Calculated properties

compound; system; method; remark; result
rupture of the Si-N bond between Si(NH₂)₂ and NH in ring Si(NH₂)₂NH(SiH₂NH)₃ (cluster model of silicon nitride) by HF with H₃O⁺ in water; reactants plus 3 explicit H2O, preformed etchant complex conc. 1 M, associative mechanism; PBE0-D3(BJ)/SMD//B3LYP-D4; "this method missed its lab check; another path, with a much lower barrier, may be taken instead; ωB97M-V's Si-N barriers are far below those from measured etch rates"; "Gibbs free energy barrier at 25 °C (largest rise from the reactants or any preceding minimum) 43.5 kJ/mol; log10 of the pseudo-first-order Eyring rate constant per bond in s⁻¹ at 25 °C and 1 mol/L preassociated etchant 5.2"
Ge-H bond cleavage of cluster Ge(GeH₃)₃-H (Ge model) by H2O(aq) helped by H₃PO₄; direct reaction in 1 M etchant without forming an adduct, 3 extra explicit solvent waters; ωB97M-V/SMD//B3LYP-D4; "this method missed its lab check; ωB97M-V's barriers for Ge and SiGe are far above those from measured etch rates"; "Gibbs free energy barrier at 25 °C (largest rise from the reactants or any preceding minimum) 156.7 kJ/mol; log10(k_Eyring/s⁻¹) per bond at 25 °C with 1 mol/L etchant -14.7; common logarithm of the per-bond second-order rate constant k2 in L mol⁻¹ s⁻¹ (Eyring theory, 25 °C, infinite dilution) -14.7"
aqueous Si–N bond cleavage in Si(OH)₂F-NHSiH₃ (Si3N4 cluster model) by H2O with the assistance of NH₃; 3 additional explicit water molecules, 1 M etchant, associative pathway, not the lowest path found; LC-ωPBE-D3(BJ)/SMD//B3LYP-D4; "this method missed its lab check; a structure keeps a stray imaginary mode; ωB97M-V's Si-N barriers are far below those from measured etch rates"; Gibbs free energy barrier at 25 °C (largest rise from the reactants or any preceding minimum) 42.5 kJ/mol
OH⁻ attack on the Si-B bond of the SiF₃-BH₃⁻ cluster, a model of B-doped Si, in water; associative attack at 1 molar etchant, with 3 more water molecules included explicitly; ωB97M-V/SMD//B3LYP-D4; "this method missed its lab check; continuum solvation is poor at so high a charge"; "Gibbs free energy barrier at 25 °C (largest rise from the reactants or any preceding minimum) 114.9 kJ/mol; log10(k_Eyring/s⁻¹) per bond at 25 °C with 1 mol/L etchant -7.3; common logarithm of the per-bond second-order rate constant k2 in L mol⁻¹ s⁻¹ (Eyring theory, 25 °C, infinite dilution) -7.3"
the aqueous cleavage of the Si-O bond of SiF3-OSiH3 (a cluster model of SiO2) by H3PO4 with H3O⁺; 3 further explicit waters, etchant at 1 mol/L, its parts already together, associative path; r2SCAN-D4/SMD//B3LYP-D4; "this method missed its lab check; rough, as its top isn't a saddle"; "Gibbs free energy barrier at 25 °C (largest rise from the reactants or any preceding minimum) 56.7 kJ/mol; log10 of the pseudo-first-order Eyring rate constant per bond in s⁻¹ at 25 °C and 1 mol/L preassociated etchant 2.9"
Al–N bond cleavage in Al(NH₂)₂(NH₃)-NHAl(NH₂)₂(NH₃) (a cluster model of AlN) by F⁻ in aqueous solution; 3 extra explicit H2O, [etchant] = 1 M, incoming ligand coordinates to the metal first; PBE0-D3(BJ)/SMD//B3LYP-D4; "this method missed its lab check; the metal has fewer neighbors than in many solids, so may react far more easily than its film; the metal may hold too few waters; ωB97M-V's barriers on metals are below measured ones; forms with a further bridge, which can be much lower, were left out"; "Gibbs free energy barrier at 25 °C (largest rise from the reactants or any preceding minimum) 62.3 kJ/mol; log10(k_Eyring/s⁻¹) per bond at 25 °C with 1 mol/L etchant 1.9"
the aqueous cleavage of the Mo-O bond of MoO2(OH)-OMoO2OH (a cluster model of MoO3) by HF2⁻; 2 further explicit waters, etchant at 1 mol/L, a path on which the metal first binds the new group; ωB97M-V/C-PCM//B3LYP-D4; "this method missed its lab check; the metal has fewer neighbors than in many solids, so may react far more easily than its film; the metal may hold too few waters; ωB97M-V's barriers on metals are below measured ones; forms with a further bridge, which can be much lower, were left out"; "Gibbs free energy barrier at 25 °C (largest rise from the reactants or any preceding minimum) 47.8 kJ/mol; log10(k_Eyring/s⁻¹) per bond at 25 °C with 1 mol/L etchant 4.4"
Si(SiH₃)F₂-H cluster (silicon model) with its Si-H bond oxidized by H₂O₂ and HCl in aqueous solution; 3 additional explicit water molecules, 1 M preassociated etchant, stepwise oxidation; r2SCAN-D4/SMD//B3LYP-D4; this method missed its lab check; "Gibbs free energy barrier at 25 °C (largest rise from the reactants or any preceding minimum) 56.9 kJ/mol; log10 of the pseudo-first-order Eyring rate constant per bond in s⁻¹ at 25 °C and 1 mol/L preassociated etchant 2.8"
aqueous-phase attack of the HF₂⁻ ion that cleaves the Si–N bond of SiF₃-N(SiH₃)₂ (a cluster representing silicon nitride); associative attack at 1 molar etchant, with 4 more water molecules included explicitly; LC-ωPBE-D3(BJ)/SMD//B3LYP-D4; "this method missed its lab check; ωB97M-V's Si-N barriers are far below those from measured etch rates"; "Gibbs free energy barrier at 25 °C (largest rise from the reactants or any preceding minimum) 32.5 kJ/mol; log10(k_Eyring/s⁻¹) per bond at 25 °C with 1 mol/L etchant 7.1"
Sc-O bond cleavage of the Sc silicate cluster model Sc(OH)₂(H₂O)-OSi(OH)₃ by acid hydrolysis with H₃O⁺ in water; 3 more waters included explicitly, 1 mol dm⁻³ etchant, proceeds by hydrolysis; r2SCAN-D4/SMD//B3LYP-D4; "this method missed its lab check; the metal has fewer neighbors than in many solids, so may react far more easily than its film; the metal may hold too few waters; ωB97M-V's barriers on metals are below measured ones; forms with a further bridge, which can be much lower, were left out"; "Gibbs free energy barrier at 25 °C (largest rise from the reactants or any preceding minimum) 49.7 kJ/mol; log10(k_Eyring/s⁻¹) per bond at 25 °C with 1 mol/L etchant 4.1"
aqueous-phase scission of the tantalum–oxygen bond in TaO(OH)₂-OTaO(OH)₂ (a molecular model for Ta₂O₅) by HF; 4 extra explicit H2O, [etchant] = 1 M, incoming ligand coordinates to the metal first; PBE0-D3(BJ)/SMD//B3LYP-D4; "this method missed its lab check; the vibrations don't confirm a saddle; the metal has fewer neighbors than in many solids, so may react far more easily than its film; the metal may hold too few waters; ωB97M-V's barriers on metals are below measured ones; forms with a further bridge, which can be much lower, were left out"; "Gibbs free energy barrier at 25 °C (largest rise from the reactants or any preceding minimum) 60.4 kJ/mol; log10(k_Eyring/s⁻¹) per bond at 25 °C with 1 mol/L etchant 2.2"
aqueous-phase scission of the silicon–nitrogen bond in SiF₃-N(CH₃)₂ (a molecular model for SiCN) by HF; associative attack at 1 molar etchant, with 3 more water molecules included explicitly; r2SCAN-D4/SMD//B3LYP-D4; "this method missed its lab check; rough, as its top isn't a saddle; ωB97M-V's Si-N barriers are far below those from measured etch rates"; "Gibbs free energy barrier at 25 °C (largest rise from the reactants or any preceding minimum) 56.1 kJ/mol; log10(k_Eyring/s⁻¹) per bond at 25 °C with 1 mol/L etchant 3.0"
Si–F bond cleavage in Si(OH)₃-F by H2O in aqueous solution; no additional explicit waters, 1 M etchant, associative pathway; DLPNO-CCSD(T)/CBS//B3LYP-D4 plus ωB97M-V/SMD solvation; this method missed its lab check; "Gibbs free energy barrier at 25 °C (largest rise from the reactants or any preceding minimum) 142.2 kJ/mol; common logarithm of the transition-state theory (TST) rate per bond per second in pure water at 25 °C -12.1"
aqueous-phase scission of the silicon–oxygen bond in Si(OH)F₂-OSiH₃ (a molecular model for SiO₂) by HF; no additional explicit waters, 1 M etchant, associative pathway; ωB97M-V/C-PCM//B3LYP-D4; this method missed its lab check; "Gibbs free energy barrier at 25 °C (largest rise from the reactants or any preceding minimum) 101.0 kJ/mol; log10(k_Eyring/s⁻¹) per bond at 25 °C with 1 mol/L etchant -4.9"
H₃PO₄-aided aqueous reaction of water with the SiCN model cluster SiF₃-N(CH₃)SiH₃ that breaks the Si–N bond; associative attack at 1 molar etchant, with 3 more water molecules included explicitly; ωB97M-V/SMD//B3LYP-D4; "this method missed its lab check; ωB97M-V's Si-N barriers are far below those from measured etch rates"; "Gibbs free energy barrier at 25 °C (largest rise from the reactants or any preceding minimum) 48.3 kJ/mol; log10(k_Eyring/s⁻¹) per bond at 25 °C with 1 mol/L etchant 4.3"
aqueous-phase attack of the H₂F₃⁻ ion that cleaves the Si–N bond of Si(NH₂)₂(OH)-N(SiH₃)₂ (a cluster representing silicon nitride); associative attack at 1 molar etchant, with 3 more water molecules included explicitly; LC-ωPBE-D3(BJ)/SMD//B3LYP-D4; "this method missed its lab check; probably overstates the barrier, as another protonated group would leave first; ωB97M-V's Si-N barriers are far below those from measured etch rates"; "Gibbs free energy barrier at 25 °C (largest rise from the reactants or any preceding minimum) 78.8 kJ/mol; log10(k_Eyring/s⁻¹) per bond at 25 °C with 1 mol/L etchant -1.0"
aqueous-phase scission of the gallium–antimony bond in GaCl₂(H₂O)-SbH₂ (a molecular model for GaSb) by HCl; 3 further explicit waters, etchant at 1 mol/L, its parts already together, a second alternative to the lowest path found, a path on which the metal first binds the new group; LC-ωPBE-D3(BJ)/SMD//B3LYP-D4; "this method missed its lab check; the vibrations don't confirm a saddle; the metal has fewer neighbors than in many solids, so may react far more easily than its film; the metal may hold too few waters; ωB97M-V's barriers on metals are below measured ones"; Gibbs free energy barrier at 25 °C (largest rise from the reactants or any preceding minimum) 59.4 kJ/mol
the aqueous cleavage of the Si-N bond of SiF3-NHCH3 (a cluster model of SiCN) by OH⁻; 3 further explicit waters, etchant at 1 mol/L, an alternative to the lowest path found, associative path; DLPNO-CCSD(T)/CBS//B3LYP-D4 plus ωB97M-V/SMD solvation; "this method missed its lab check; ωB97M-V's Si-N barriers are far below those from measured etch rates"; Gibbs free energy barrier at 25 °C (largest rise from the reactants or any preceding minimum) 44.0 kJ/mol
aqueous-phase Si–H scission of Si(OH)₃-H by the NH₂O⁻ ion; 3 additional explicit water molecules, 1 M etchant, associative pathway, not the lowest path found; r2SCAN-D4/SMD//B3LYP-D4; this method missed its lab check; Gibbs free energy barrier at 25 °C (largest rise from the reactants or any preceding minimum) 68.0 kJ/mol
the aqueous cleavage of the Si-H bond of Si-H on the dimer of a nine-atom cage cut from Si(100) and capped with H (a cluster model of silicon) by NH2O⁻; 3 further explicit waters, etchant at 1 mol/L, a second alternative to the lowest path found, associative path; ωB97M-V/C-PCM//B3LYP-D4; "this method missed its lab check; rough, as a constrained structure stands in for a saddle"; Gibbs free energy barrier at 25 °C (largest rise from the reactants or any preceding minimum) 76.8 kJ/mol
wet-chemical oxidation of the Ge-Si bond in native-oxide-capped SiGe (Ge(OSiH₃)₃-SiH₃ cluster) by aqueous PAA (peracetic acid); 3 additional explicit water molecules, 1 M etchant, stepwise oxidation, alternative to the lowest pathway found; r2SCAN-D4/SMD//B3LYP-D4; "this method missed its lab check; ωB97M-V's barriers for Ge and SiGe are far above those from measured etch rates"; Gibbs free energy barrier at 25 °C (largest rise from the reactants or any preceding minimum) 64.8 kJ/mol
wet-etch scission of the Si-N bond in the silicon-rich nitride cluster Si(SiH₃)₃-NHSiH₃ by OH⁻; associative attack at 1 molar etchant, with 3 more water molecules included explicitly; LC-ωPBE-D3(BJ)/SMD//B3LYP-D4; "this method missed its lab check; ωB97M-V's Si-N barriers are far below those from measured etch rates"; "Gibbs free energy barrier at 25 °C (largest rise from the reactants or any preceding minimum) 65.3 kJ/mol; log10(k_Eyring/s⁻¹) per bond at 25 °C with 1 mol/L etchant 1.3"
cleavage of the Si–N bond of the silicon nitride cluster model Si(NH₂)₃-NH₂ by H₃PO₄ in aqueous solution; 4 additional explicit water molecules, 1 M etchant, associative mechanism, second alternative to the lowest pathway found; PBE0-D3(BJ)/SMD//B3LYP-D4; "this method missed its lab check; ωB97M-V's Si-N barriers are far below those from measured etch rates"; Gibbs free energy barrier at 25 °C (largest rise from the reactants or any preceding minimum) 52.6 kJ/mol
aqueous Si-O scission with OH⁻ as the etching species (Si(OH)F₂-OSiH₃ cluster for SiO₂); associative attack at 1 molar etchant, with 6 more water molecules included explicitly; r2SCAN-D4/SMD//B3LYP-D4; this method missed its lab check; "Gibbs free energy barrier at 25 °C (largest rise from the reactants or any preceding minimum) 52.4 kJ/mol; log10(k_Eyring/s⁻¹) per bond at 25 °C with 1 mol/L etchant 3.6"